Computed values

Nb4FeGe (space group No. 124) by r2SCAN → volume 16.5 Å³ per atom
Li3LaSb2 (space group No. 164) by r2SCAN → volume 23.2 Å³ per atom